{"compound": "niobium gallium carbide MAX phase", "system": "+1% axial strain along [0001] at fixed cross-section", "method": "DFT-LDA", "computed band-gap energy [eV]": 0.00}
{"compound": "WN2", "space_group": "R-3m", "method": "HSE03", "computed band-gap energy [eV]": 0.00}
{"compound": "NpSeO5", "system": "isolated sheet", "method": "PBEsol+U+D3(BJ)", "computed band-gap energy [eV]": 2.63}
{"compound": "tetragonal Co2AuSn", "space_group": "P4/mmm, No. 123", "system": "-2% biaxial strain parallel to (100)", "method": "MVS", "computed band-gap energy [eV]": 0.00}
{"compound": "rhombohedral AgInSeTe", "space_group": "R3m, No. 160", "system": "-1.2% biaxial strain parallel to (0001)", "method": "WC", "computed band-gap energy [eV]": 0.00}
{"compound": "monoclinic Sn3Si3N8", "space_group": "C2, No. 5", "system": "under uniaxial strain of +1.5% in the [001] direction", "method": "HSE06 hybrid DFT", "computed band-gap energy [eV]": 2.81}
{"compound": "Sr2IrInO6", "space_group": "C2/m", "system": "+1.5% biaxial strain in the (001) plane", "method": "GGA-PBEsol", "computed band-gap energy [eV]": 0.00}
{"compound": "tetragonal dichromium boride (Cr2B)", "space_group": "I4/mcm, No. 140", "system": "4.5 GPa", "method": "r2SCAN meta-GGA", "computed band-gap energy [eV]": 0.00, "experiment": "Cr2B (tetragonal, I4/mcm) at ambient pressure: band gap 0 eV (metallic, no gap)"}
{"compound": "orthorhombic Mg5TeSe4", "space_group": "Immm, No. 71", "system": "+2% biaxial strain parallel to (100)", "method": "B3PW91", "computed band-gap energy [eV]": 1.85}
{"compound": "Sn3Ge5Si6", "space_group": "Cm", "method": "SG4", "computed band-gap energy [eV]": 0.00}
{"compound": "orthorhombic Ag2HgGeSe4", "space_group": "Pmn2_1, No. 31", "method": "mBEEF", "remark": "doubtful: so small a gap may close between the k-points", "computed band-gap energy [eV]": 0.05}
{"compound": "monoclinic C16H28CuN2O2", "space_group": "C2/c, No. 15", "method": "HSE06+D3(BJ)", "remark": "doubtful: the cells may be in different spin or electronic states, so their differences needn't come from the stated change", "computed band-gap energy [eV]": 2.89}